Calculated properties

We ran B3LYP on AlYCl6 in C2, #5 (+2% biaxial (001) strain at constant perpendicular cell length) and found that its calculated VBM–CBM gap is 6.14 eV.

We ran DFT (PBEsol) on Sc6SiC in P2/m, #10 and found that its volume is 21.2 Å³/atom.

We ran DFT-LDA on ScCa2SbO6 in P4/mmm, #123 (remark: doubtful: it includes the strain energy of another functional's geometry) and found that its formation enthalpy is -2.88 eV/atom.

When Co2PtW2Si4 in P3m1, #156 is calculated with r2SCAN meta-GGA, the bulk modulus B0 is 214 GPa.

We ran SCAN on Sc2Te in P63mc, #186 and found that its density of states within about 0.2 eV of the Fermi energy is 1.335 states/eV per atom.

We ran rVV10 on NbSn in Pm-3m and found that its volume is 20.5 Å³/atom.

We ran PBEsol+D3(BJ) on AuAgLa2O4 in P-1, #2 (ε_[010] = +1%, uniaxial) and found that its average electron effective mass is 0.63 m0.

We ran MS2 on WK3O4F in P-43m, #215 and found that its average electron effective mass is 0.63 m0.

When Sn4AgAu in C2/m, #12 is calculated with PET-OMat-S (machine-learned potential), the shear modulus (VRH average) is 10.84 GPa, the Hill Young's modulus EH is 30.58 GPa, the relative energy vs. the Imma polymorph is 2.42 meV per atom, the νH is 0.411, the longitudinal sound speed in the polycrystalline material is 2.902 km/s and the S-wave velocity of the polycrystalline material is 1.127 km/s.

We ran SCAN on C8H6S2 in P21/c, #14 (ε_[001] = -0.75%, uniaxial) and found that its direction-averaged hole mass mh (harmonic mean) is 5.191 m0.

When AlO in P41212, #92 is calculated with DFT (PBEsol), the average electron effective mass is 1.10 m0.

We ran DFT-LDA on CH7B3O in P-1, #2 (remark: doubtful: it includes the strain energy of another functional's geometry) and found that its formation enthalpy is -0.16 eV/atom.